First-principles data

formula, space group, case, theory, remark, result
unsupported (110) slab of rutile TiO2 (space group P42/mnm) containing 6 cation layers, -, "2×1 cell, bare, 2 Sm and 1 V_O per 38 Å² cell with Sm substituted for Ti, dopants in the middle layers", one-shot HSE06 on r2SCAN+rVV10 orbitals and geometries, not checked against measurements, solution energy (taking up bixbyite Sm2O3 and giving off rutile TiO2) 0.589 eV per Sm
one Sr atom on free-standing monolayer 1H-MoS2 with Nb in place of one Mo, -, "where it lands, in a periodic sheet of 81 atoms", r2SCAN+rVV10, the spin state depends on the k-mesh, "HOMO energy relative to the vacuum level on the atom's side -3.05 eV; bottom empty electronic level, measured from the vacuum level on the side where the atom sits -2.91 eV"
iridium silicide IrSi, No. 62, "freestanding 1.26-nm-thick (001)-oriented thin film, 16 atomic planes, both surfaces ending in Si 0.89 Å above the adjacent Ir plane as cut", RPBE on rescaled r2SCAN geometries, -, DOS at EF 0.467 states/(eV atom)
gaseous Hf(SiCl3)(NMe2)3, -, name: tris(dimethylamido)(trichlorosilyl)hafnium, ωB97M-V//ωB97X-D3(BJ), not checked against measurements, ionization energy without geometry relaxation 8.46 eV; first adiabatic ionization energy (cation relaxes to a rearranged structure) 7.41 eV; EA_adiab 0.46 eV; anion VDE 1.20 eV
gaseous SiF3(NH2), -, name: aminotrifluorosilane, binary-encounter-Bethe (BEB) theory on G0W0 levels//ωB97X-D3(BJ), not checked against measurements, energy of the electron-impact ionisation cross-section maximum 104 eV
NbSi2, P6222, "O trapped at a vacancy of Si, O next to 1 Si, including the vacancy's formation, O taken from O2 gas, removed Si referred to the pure element", PBEsol on rescaled r2SCAN geometries, not checked against measurements, dissolution energy neglecting zero-point vibrations 0.71 eV; dissolution energy with r2SCAN zero-point correction 0.74 eV
gas-phase dissociative ionization e⁻ + InCl2(iPr-amd) → InCl(iPr-amd) + Cl⁺ + 2 e⁻, -, "iPr-amd: N,N'-diisopropylacetamidinato", B2GP-PLYP-D3(BJ)//ωB97X-D3(BJ), not checked against measurements, thermochemical threshold at 0 K 16.95 eV
"SiO2(101) (α-cristobalite, 4.9 single silanols/nm²)", -, "reaction O-H* + AlH3(NEtMe2) → O-AlH2(NEtMe2)* + H2 (first ligand exchange), computational cell spanning 1.63 nm^2", RPBE//r2SCAN+rVV10, not checked against measurements, reactant adsorption energy (negative if bound) -0.13 eV; net energy change from isolated reactants to isolated products -1.33 eV; E(adsorbed products before desorption) − E(separated reactants) -1.31 eV; desorption energy E_des of the gaseous product -0.01 eV
oxidation of the Si–H bond in the silicon cluster model SiH(SiH3)F–H by peracetic acid in water, -, "explicit solvation by 3 extra waters, 1 molar etchant, oxidation in more than one elementary step", r2SCAN-D4/SMD//B3LYP-D4, this method missed its lab check; the change with temperature is unreliable, log10(k_Eyring/s⁻¹) per bond at 80 °C with 1 mol/L etchant 5.8
the reaction Cu(hfac)(vtms)* → Cu(CF3C(O)CC(CF3)O)(vtms)* + H* on Al-terminated θ-CuAl2(001) precovered with 13.7 H per nm², -, "1.83 nm² cell, hfac: hexafluoroacetylacetonate, vtms: vinyltrimethylsilane, SiC5H12", harmonic transition-state theory on r2SCAN+rVV10//rev-vdW-DF2, "the same calculation in rev-vdW-DF2 missed its lab check on clean surfaces' barriers; the surface itself rearranges; the layer rearranges into a higher form than its reference, and a lower one may exist; it may split as it lands; the barrier may be far too high, as the path may not begin at the reactant's lowest pose; may include a further rebuilding of the surface; may be too fast, as any rise to the separated fragments isn't counted", log10 kf(200 °C) in s⁻¹ -20.4; log10 kf(300 °C) in s⁻¹ -14.5; log10 kf(400 °C) in s⁻¹ -10.4
isolated slab with 6 metal-atom layers built from bulk P42/nmc Hf0.5Zr0.5O2 in the (110) orientation, -, "1 O replaced (2 F for each) per 26 Å² surface cell per side, layer-by-layer Hf/Zr ordering, indices of the 3.6 × 3.6 × 5.2 Å bulk cell", PBEsol on r2SCAN+rVV10 geometries, not checked against measurements; the bare film is only metastable; it may have no barrier to the lower form; only metastable, "oxygen-to-fluorine substitution energy of the bare film per O replaced by 2 F (reactant HF, byproduct H2O, negative if favorable) -2.515 eV"
interfacial Sc at coincident Mo(001)/TiN(001), -, "Γ = 1/0.79 atoms/nm², 8:9 interface supercell, twisted by 45°, TiN lattice strained -0.7% and -0.7%", r2SCAN meta-GGA, "this method missed its lab check; an idealized interface, with no sites tried inside the TiN", "Rice-Wang ΔW_sep per solute, solute retained on the cleaved Mo surface (< 0 embrittling) -0.43 eV; change in work of separation per unit area (solute on the Mo fracture surface) -0.09 J m⁻²"